According to SCAN+rVV10, Br6 Ca1 Cs1 Sb1 (No. 149) (remark: doubtful: it includes the strain energy of another functional's geometry) has a formation energy per atom of -1.68 eV atom⁻¹.
According to SCAN, L1₂-ordered Pt3Ag has a DOS near EF (about ±0.4 eV) of 0.762 states/eV per atom.
According to mBEEF, CoNi3Al4 (P4/mmm) has a DOS near EF (about ±0.4 eV) of 0.368 states/eV per atom, a spin polarization near EF of -2.03 % and a maximum local spin moment of 1.051 Bohr magnetons.
According to HSE06, Co1 Pt1 Si1 (No. 216) has a theoretical Eg of 0.00 eV.
At the HSE06 level, a (11-20)-oriented C3 Si5 surface (No. 156) (7.9 Å thick) shows a theoretical Eg of 0.00 eV.
At the HSEsol level, F2 Ge1 Si1 Sr2 (No. 8) shows a theoretical Eg of 1.16 eV.
According to r2SCAN+D3(BJ), a neutral N vacancy (site 2 of 6) in Sc3In2AlN6 (Pm) (48-atom cell, from the pure elements) has a formation enthalpy of 3.48 eV.
According to PBEsol, Ir-site Pt (Pt_Ir) in Ir1 Ru5 W2 (No. 139) (substituted fraction x = 1/4) has a DOS near EF (about ±0.4 eV) of 0.757 states/eV per atom.
According to optB88-vdW, Ge-site vanadium in thortveitite-type Sc2Ge2O7 (substituted fraction x = 1/6) (remark: doubtful) has a theoretical largest gap near EF of 2.927 eV.
According to r2SCAN+SOC, O-site Se (Se_O) in Mg1 O1 Sc2 Zr1 (No. 10) (substituted fraction x = 1/6) has a DOS near EF (about ±0.4 eV) of 0.646 states/eV per atom.
According to TASK, a (0 0 1)-oriented Mg1 Nb2 S4 surface (No. 58) (6.7 Å thick) has an ionization potential (IP) of 3.82 eV.
According to rev-vdW-DF2, a (10-10)-oriented N3 Na1 surface (No. 166) (5.3 Å thick) has a theoretical Eg of 1.56 eV.
At the HSE06 level, a neutral Ta antisite on the Ni site (Ta_Ni) in Ni3 Ta1 (No. 223) (32-atom cell, Ni-rich growth conditions) (remark: doubtful: it includes the strain energy of another functional's geometry) shows a formation enthalpy of 1.88 eV.
According to SCAN, a (0 1 0)-oriented Cs1 H2 N1 surface (No. 11) (10.4 Å thick) has a theoretical Eg of 2.16 eV.
According to r2SCAN, a (1 1 0)-oriented Ag4 Ba3 La1 surface (No. 123) (8.3 Å thick) has a ⟨dNN⟩ of 3.317 angstrom, a separation of the film's two opposite outermost atomic planes of 5.921 angstrom and a shortest interatomic contact of 3.086 angstrom.
At the PBEsol+DMFT level, Ga-site Hg (Hg_Ga) in D019 Fe3Ga (No. 194) (substituted fraction x = 1/6) shows a maximum long-time d-shell magnetic moment in the paramagnetic phase of 1.592 Bohr magnetons and a maximum equal-time d-shell moment of 2.245 Bohr magnetons.
According to LDA, Cu1 Ni1 Ti1 W1 (No. 99) (remark: doubtful: it includes the strain energy of another functional's geometry) has a formation energy per atom of -0.02 eV atom⁻¹.
At the HSE06 level, As substituting for N (next to 6 Ta) in Ta2MoN3 (P-6m2) (1 in 12) shows a ΔE_sub of 5.23 eV.
According to rev-vdW-DF2, a sheet of Hf2SnS4Se2 (Cm) (2 layers) (remark: doubtful) has an ionization potential (IP) of 6.15 eV.
According to PBEsol, Nb1 O5 Ta1 (No. 26) has an electron band mass of 0.71 m₀.
According to PBEsol, a (1 0 0)-oriented C1 S3 Sc4 surface (No. 139) (10.1 Å thick) has a surface energy of 0.68 J/m2.
At the MACE-MPA-0 (machine-learned potential) level, Mn substituting for V in VRh3 (Pm-3m) (1 in 8) shows a ΔE_sub of 0.81 eV.
According to HSE06, a (10-10) slab of Mo1 Si1 V1 (thickness t ≈ 12 Å (ordered-cell indices), Hf substitution at the outermost V sites) has a DOS near EF (about ±0.2 eV) of 0.317 states/eV per atom.
At the PBEsol level, a (0 0 1)-oriented Sb1 Sc1 V1 surface (No. 62) (12.6 Å thick) shows a surface energy of 1.72 J/m2.
At the vdW-DF3-opt2 level, a (1 0 0)-oriented Ag4 Zn1 surface (No. 12) (9.5 Å thick) shows a DOS near EF (about ±0.2 eV) of 0.301 states/eV per atom.
According to r2SCAN, a (1 1 0)-oriented Ag1 Cu5 surface (No. 38) (5.5 Å thick) has a ⟨dNN⟩ of 2.457 angstrom, a separation of the film's two opposite outermost atomic planes of 4.772 angstrom and a shortest interatomic contact of 2.392 angstrom.
According to SevenNet-l3i5 (machine-learned potential), Bi1 C4 Ga4 Ta7 (No. 164) (widely separated impurity pair) has a pair binding energy (negative = bound) of 0.131 eV.
According to r2SCAN, a (10-10)-oriented Al3 Rh1 Ru2 surface (No. 164) (18.2 Å thick) has a DOS near EF (about ±0.2 eV) of 0.516 states/eV per atom.
At the r2SCAN level, the (001) surface of Ag2In (I41/amd) (12.6 Å film) shows a DOS near EF (about ±0.2 eV) of 0.349 states/eV per atom.
At the r2SCAN level, a neutral In antisite on the Ga site (In_Ga) (4-fold site) in Ga3 In1 Mg4 Sr2 (No. 115) (periodic cell with 30 atoms) shows an average displacement of first-nearest-neighbor atoms away from the defect site of 0.114 angstrom and a largest displacement of a host atom of 0.121 angstrom.
According to r2SCAN, Mg2 Ni1 Y1 (No. 63) has a formation energy per atom of -0.22 eV atom⁻¹.
According to MS-B86bl, ordered Hf0.25Ti0.75N (No. 139) has a DOS near EF (about ±0.4 eV) of 0.420 states/eV per atom.